Calculated properties

formula  space group  functional  remark  mixing enthalpy with respect to I4mm CsRbBr$_{2}$F$_{2}$ and I4mm KRbBr$_{2}$F$_{2}$ [meV/atom]
Rb$_{2}$KCsBr$_{4}$F$_{4}$  Amm2, #38  GAM  doubtful: it includes the strain energy of another functional's geometry  6.506